Calculated properties

BaPb2V6O18 in #5, under +3% shear between [001] and [010] by DFT-HSE06 => theoretical band gap 4.07 eV
BaSiClF5 in #107 by rSCAN (remark: doubtful: it includes the strain energy of another functional's geometry) => formation energy -3.39 eV per atom